Simulation summary

Calculations on BaSrPdGa (space group R3m) (at 4 GPa) with PBEsol (remark: without LO-TO splitting) yield a maximum zone-center phonon frequency (no LO-TO splitting) of 203 cm^-1.
With PBEsol, we obtain for Nb2MoCo (space group P4/mmm) (+3.6% uniaxial strain along [001], other dimensions held) (remark: without LO-TO splitting) a maximum zone-center phonon frequency (no LO-TO splitting) of 231 cm^-1.
Calculations on tetragonal CdLi2Br4 (space group P-42m) with PBEsol+U+D3(BJ)-ATM (remark: without LO-TO splitting) yield a maximum zone-center phonon frequency (no LO-TO splitting) of 363 cm^-1.
With r2SCAN, we obtain for rhombohedral TiIn2ZnO6 (space group R3) (-3% uniaxial strain along [0001]) (remark: without LO-TO splitting) a maximum zone-center phonon frequency (no LO-TO splitting) of 683 cm^-1.
Calculations on rhombohedral C5As4 (space group R3c) with rVV10 (remark: without LO-TO splitting) yield a maximum zone-center phonon frequency (no LO-TO splitting) of 1322 cm^-1.
With PBEsol, we obtain for trigonal GaSnCsCl6 (space group P312) (remark: without LO-TO splitting) a maximum zone-center phonon frequency (no LO-TO splitting) of 268 cm^-1.
Calculations on HfIn2Al (space group I-4m2) with HSE06 (remark: without LO-TO splitting) yield a maximum zone-center phonon frequency (no LO-TO splitting) of 218 cm^-1.
Calculations on tetragonal Al2Cu2NiRhHf2 (space group P-4m2) with PBEsol (remark: without LO-TO splitting) yield a maximum zone-center phonon frequency (no LO-TO splitting) of 290 cm^-1.
Calculations on hexagonal Ti2TaN3 (space group P63mc) with PBEsol (remark: without LO-TO splitting) yield a maximum zone-center phonon frequency (no LO-TO splitting) of 595 cm^-1.
Calculations on orthorhombic Al4NP3 (space group Amm2) with MACE-MPA-0 (machine-learned potential) (remark: without LO-TO splitting) yield a maximum zone-center phonon frequency (no LO-TO splitting) of 548 cm^-1.
With r2SCAN, we obtain for orthorhombic ordered BaSe0.25Te0.75 (space group Pmmm) (at 1.5 GPa) (remark: without LO-TO splitting) a maximum zone-center phonon frequency (no LO-TO splitting) of 127 cm^-1.
With MACE-MPA-0 (machine-learned potential), we obtain for tetragonal CdPb4S3Se2 (space group I4mm) (+2.25% biaxial strain in the (110) plane, other dimensions held) (remark: without LO-TO splitting) a maximum zone-center phonon frequency (no LO-TO splitting) of 222 cm^-1.
Calculations on AlInSi2S6 (space group Cm) (+2.4% uniaxial strain along [100], other dimensions held) with HSE06+D3(BJ) (remark: without LO-TO splitting) yield a maximum zone-center phonon frequency (no LO-TO splitting) of 597 cm^-1.
Calculations on tetragonal In4PdNi (space group P4/mmm) with r2SCAN (remark: without LO-TO splitting) yield a maximum zone-center phonon frequency (no LO-TO splitting) of 183 cm^-1.
With PET-MAD-S 1.6+D3(BJ) (machine-learned potential), we obtain for hexagonal GaTlSSe (space group P63mc) (remark: without LO-TO splitting) a maximum zone-center phonon frequency (no LO-TO splitting) of 292 cm^-1.
With PET-OMat-S (machine-learned potential), we obtain for TiIrHgAl (space group F-43m) (remark: without LO-TO splitting) a maximum zone-center phonon frequency (no LO-TO splitting) of 237 cm^-1.